AlB2N3 (Cm, no. 8), uniaxial strain ∥ [001]: +2%, transverse dimensions constant; HSE06@PBE; calculated smallest valence-to-conduction band gap at the same k-point 4.592 eV
ordered MoS0.5SeTe0.5 (Cm, no. 8), under uniaxial strain of +2.4% in the [001] direction; r²SCAN+D3(BJ); electron effective mass 0.60 m0
tetrataenite (NiFe), (001) in-plane biaxial strain of +1%; WC; electronic DOS in a window of about ±0.2 eV centered on the Fermi energy 0.659 states/eV per atom; ⟨v_F⟩ 4.394 10⁵ m/s; near-E_F spin polarization -46.21 %; max. atomic spin moment m_s 2.627 μ_B; vs measured: unstrained Fe0.5Ni0.5 (alloy, Fm-3m): ordered moment 2.54 μB (single crystal, for Fe, 300 K, disordered, neutron scattering)
ordered GaTe0.25Se0.25S0.5 (P3m1, no. 156); PET-OMAD-S+D3(BJ) (machine-learned potential); C44 9.11 GPa
hexagonal LiO, under uniaxial strain of +0.5% in the [11-20] direction; DFT (PBEsol); electron effective mass 0.90 m0
SbTe4 (P4/mcc, no. 124); DFT (PBE) (remark: doubtful); electronic DOS in a window of about ±0.2 eV centered on the Fermi energy 0.343 states/eV per atom
Mg2Zr3O8 (P63mc, no. 186); RPBE; electron effective mass 2.02 m0
ordered Mg0.5Zn0.5Se (R-3m, no. 166), 1.5 GPa; SCAN; calculated smallest valence-to-conduction band gap at the same k-point 1.175 eV
RuMn3O8 (Pm, no. 6), uniaxial strain ∥ [100]: +1.6%, transverse dimensions constant; DFT (PBE) (remark: not the ground state; doubtful); electronic DOS in a window of about ±0.4 eV centered on the Fermi energy 0.232 states/eV per atom; near-E_F spin polarization 35.53 %; max. atomic spin moment m_s 2.789 μ_B; strain energy E_s 0.782 meV/atom; longitudinal stress in uniaxial tension (+) or compression (−) 2.028 GPa
CoPd (P-3m1, no. 164); DFT (PBE); volume 13.3 Å^3/atom
ordered Ni3Au3Ga1.5Al0.5 (P-6m2, no. 187); DFT (PBE); a 5.549 angstrom; unit-cell parameter c 8.698 angstrom
ordered Ge0.2Si0.8C (I-4m2, no. 119), (001) in-plane biaxial strain of +2.4%; PET-OMat-S (machine-learned potential); strain energy E_s 14.52 meV/atom; mean in-plane stress (negative in compression) 8.797 GPa